{"compound": "indium phosphide", "system": "Mg–Be defect pair (MgIn–BeIn), charge 0, atom: Be with 4 P at 2.16 to 2.21 Å, part of the defect", "method": "r2SCAN ΔSCF", "remark": "such values missed their lab check, which had only other elements; one k-point can split like atoms by about 0.3 eV", "Be 1s BE shift referenced to the beryllium-on-indium defect with charge -1 [eV]": 0.08}
{"compound": "beta-Ga2O3", "space_group": "C2/m", "system": "Be on Ga's site next to In on Ga's site, charge -1, on the Ga site with 4 O at 1.84 to 1.87 Å and the Ga site with 6 O at 1.94 to 2.07 Å, atom: Be with 4 O at 1.65 to 1.80 Å, part of the defect", "method": "HSE06 ΔSCF on r2SCAN geometries", "remark": "such values missed their lab check, which had only other elements", "Be 1s BE shift referenced to the beryllium-on-gallium defect with charge -1 [eV]": -0.07}
{"compound": "cubic diamond (carbon)", "system": "Ge–Be defect pair (GeC–BeC), charge 0, atom: Be with 6 C at 1.62 to 1.97 Å and 1 Ge at 1.98 Å, part of the defect", "method": "HSE06 ΔSCF on r2SCAN geometries", "remark": "such values missed their lab check, which had only other elements; one k-point can split like atoms by about 0.3 eV", "Be 1s BE shift referenced to the beryllium-on-carbon defect with charge -2 [eV]": 6.46}
{"compound": "4H-silicon carbide", "space_group": "P6_3mc", "system": "complex formed by a vanadium-for-Si substitution and a Be-for-Si substitution, 4H polytype, charge -1, on the Si site with 4 C at 1.88 to 1.89 Å and the Si site with 4 C at 1.89 to 1.90 Å, atom: Be with 4 C at 1.86 to 2.05 Å, part of the defect", "method": "HSE06 ΔSCF on r2SCAN geometries", "remark": "such values missed their lab check, which had only other elements", "Be 1s BE shift referenced to the beryllium-on-silicon defect with charge -2 [eV]": 0.79}
{"compound": "wurtzite BeO", "space_group": "P63mc", "system": "F on O's site next to F on O's site, charge -2, atom: Be with 2 O at 1.74 to 1.83 Å, 2 Be at 2.05 to 2.20 Å and 1 F at 2.12 Å, 1.2 Å from the defect", "method": "r2SCAN ΔSCF", "remark": "such values missed their lab check, which had only other elements", "ΔBE(Be 1s) vs. defect-free bulk [eV]": -2.86}